DFT results

- reduced-density amorphous InGaZnO₄ (ρ = 5.53 g cm⁻³), O atom (bonded to 1 In, 1 Ga and 1 Zn at 1.83 to 2.06 Å), defect-free, melt-quenched sample 7: HSE06 on r²SCAN geometries (remark: such values missed their lab check; a learned potential made the glass) electric quadrupole coupling constant C_Q of the O-17 nucleus 4.98 MHz